Computed values

According to HSE06, ZrCu2Ga in Fm-3m (-1.5% uniaxial strain along [111]) (remark: without LO-TO splitting) has a highest-frequency Γ mode without LO–TO splitting of 220 cm-1. At the mTASK level, Ge3O4 in P21/c (+1.5% uniaxial strain along [001]) shows a calculated Eg of 3.5 eV. At the PBEsol level, hexagonal RbAlSi in P-6m2, No. 187 (remark: without LO-TO splitting) shows a highest-frequency Γ mode without LO–TO splitting of 435 cm-1. According to r2SCAN, tetragonal ZnLaPt in P4/nmm, No. 129 has an electrical resistivity at 300 K of 34 μΩ cm. At the vdW-DF3-opt2 level, monoclinic Ba2Ag2IBr5 in Cm, No. 8 (remark: doubtful: it includes the strain energy of another functional's geometry) shows an E_f of -1.6 eV/atom. At the r2SCAN level, orthorhombic AuSn2 in Pnnm, No. 58 shows an E_f of -0.1 eV/atom. In the lab, AuSn2 (Pbca) shows a formation enthalpy of -10.14 kcal/mol (298.15 K). At the PET-OMat-S (machine-learned potential) level, orthorhombic Mn2B2Si in Cmmm, No. 65 (-2.4% biaxial (001) strain at constant perpendicular cell length) shows a ΔE vs. the undeformed cell of 21.47 meV atom⁻¹ and an average in-plane normal stress (+ tensile, − compressive) of -17.25 GPa. At the PET-OMAD-S (machine-learned potential) level, monoclinic TiY3N4 in Pm, No. 6 shows a cell volume per atom of 15 A^3/atom. According to PBEsol, rhombohedral BeCd2ZnSe4 in R3m, No. 160 has a lowest optical-branch frequency at the BZ center (negative for an imaginary mode) of 27.56 cm-1. According to r2SCAN, spinel CdRh2O4 (remark: without LO-TO splitting) has a highest-frequency Γ mode without LO–TO splitting of 623 cm-1. According to HSE06, SnGe2Te6 in C2/c has a calculated Eg of 1.1 eV. At the PET-MAD-S 1.6 (machine-learned potential) level, tetragonal Cs2MgCdAs2 in P-4m2, No. 115 shows a cell volume per atom of 31 A^3/atom. According to r2SCAN, orthorhombic NbMo7 in Cmmm, No. 65 has a cell volume per atom of 16 A^3/atom. At the r2SCAN level, Au2CdSiTe4 in I-42m (on the lattice of Au2ZnSiTe4) (remark: without LO-TO splitting) shows a highest-frequency Γ mode without LO–TO splitting of 356 cm-1. According to r2SCAN+SOC, tetragonal CsKH2Br4 in I422, No. 97 has a calculated Eg of 4.9 eV. At the GFN1-xTB (tight binding) level, rhombohedral Ga3AlP4 in R3m, No. 160 shows a lowest optical-branch frequency at the BZ center (negative for an imaginary mode) of 58.39 cm-1. According to LDA, orthorhombic CuAlSTe in I2_12_12_1, No. 24 has a harmonic mean of the directional hole effective masses of 0.313 mₑ. According to MACE-MPA-0 (machine-learned potential), orthorhombic V6Mo3ZnSn2 in Immm, No. 71 (remark: without LO-TO splitting) has a highest-frequency Γ mode without LO–TO splitting of 262 cm-1. According to HSE06, orthorhombic NbNi5 in Cmmm, No. 65 has a lowest optical-branch frequency at the BZ center (negative for an imaginary mode) of 159.4 cm-1. According to r2SCAN+rVV10, ZrHf2S2Se4 in P-3m1 has a lowest optical-branch frequency at the BZ center (negative for an imaginary mode) of 19.25 cm-1. According to LDA, CN2OS2 in P212121 (remark: doubtful: it includes the strain energy of another functional's geometry) has an E_f of 0.0 eV/atom. At the TASK level, cubic Sr2Pb in Fm-3m, No. 225 shows a harmonic mean of the directional hole effective masses of 0.724 mₑ. At the vdW-DF-C09 level, Ba2ZrPbO6 in Fm-3m shows a calculated lowest direct bandgap of 1.960 eV. According to PBEsol, tetragonal HfZr3Pd2 in P4mm, No. 99 has an elastic modulus C33 of 162.0 GPa, an elastic modulus C44 of 69.83 GPa, a Drude plasma energy ħω_p averaged over directions of 4.445 eV, a basal-plane Drude plasma energy ħω_p of 4.638 eV, a Drude plasma energy ħω_p along the c axis of 4.032 eV and a bulk resistivity × MFP, directional mean of 12.84 10⁻¹⁶ Ω m².